Simulation summary

crystal	symmetry	system	functional	calculated band-gap energy [eV]
In3Ge2Se6	No. 149	no spin	HSE06+D3	0.00
LiAgO	No. 139	-	HSE06	2.42